{"compound": "monoclinic NaAuPbTe₂", "space_group": "P2/c, #13", "method": "optB88-vdW", "E_f [eV/atom]": -0.51}
{"compound": "orthorhombic Ti₅Pd", "space_group": "Cmmm, #65", "method": "MS-PBEl", "remark": "doubtful: it includes the strain energy of another functional's geometry", "E_f [eV/atom]": -0.20}
{"compound": "tetragonal La₅Ag", "space_group": "P4/mmm, #123", "method": "MS-B86bl", "E_f [eV/atom]": -0.09}
{"compound": "monoclinic Ag₃Tl₃Te₄Se₂", "space_group": "C2/m, #12", "method": "PET-MAD-S 1.6 (machine-learned potential)", "E_f [eV/atom]": -0.17}
{"compound": "Mn5Al3", "space_group": "Im-3m", "method": "MACE-MPA-0 (machine-learned potential)", "E_f [eV/atom]": -0.22}
{"compound": "Cs2SCl6", "space_group": "Fm-3m", "method": "r2SCAN meta-GGA", "E_f [eV/atom]": -1.23}
{"compound": "GeHfO4", "space_group": "Cmmm", "method": "MS2", "remark": "doubtful: it includes the strain energy of another functional's geometry", "E_f [eV/atom]": -2.53}
{"compound": "rhombohedral SrPbSe₂", "space_group": "R-3m, #166", "method": "DFT (PBEsol)", "E_f [eV/atom]": -1.29}
{"compound": "orthorhombic Ca₃GeO", "space_group": "Imma, #74", "method": "TPSS", "remark": "doubtful: it includes the strain energy of another functional's geometry", "E_f [eV/atom]": -1.63}
{"compound": "tetragonal NbAuAl", "space_group": "I4mm, #107", "method": "r2SCAN meta-GGA", "E_f [eV/atom]": -0.34}
{"compound": "orthorhombic TaNb₂Co₆Cu₃", "space_group": "Immm, #71", "method": "r2SCAN meta-GGA", "E_f [eV/atom]": 0.02}
{"compound": "rhombohedral lead zirconium oxide", "space_group": "R-3, #148", "method": "optB88-vdW", "remark": "doubtful: it relaxed to a cell whose proportions differ from the given one's by over 8%", "E_f [eV/atom]": -2.74}
{"compound": "hexagonal YHf₂B₆", "space_group": "P6/mmm, #191", "method": "PET-OMAD-S (machine-learned potential)", "E_f [eV/atom]": -0.90}
{"compound": "monoclinic NaPSe₃", "space_group": "C2/m, #12", "method": "HSE06 hybrid DFT", "E_f [eV/atom]": -0.50}
{"compound": "tetragonal Cs₂PbBr₃I", "space_group": "I4mm, #107", "method": "r2SCAN+rVV10", "remark": "doubtful: it includes the strain energy of another functional's geometry", "E_f [eV/atom]": -1.75}
{"compound": "LuZr3", "space_group": "Pmm2", "method": "DFT-LDA", "remark": "doubtful: it includes the strain energy of another functional's geometry", "E_f [eV/atom]": 0.05}